At the HISS level, a Ru dopant on a Hf site in monoclinic HfO2 (μ_tot(q = +1) = 3 μB, μ_tot(q = 0) = 2 μB) (remark: such values missed their lab check) shows a vertical photoluminescence energy for electron capture at charge +1 of 3.64 eV and an E_opt (vertical), electron photoionization to the conduction band from charge 0 of 5.42 eV.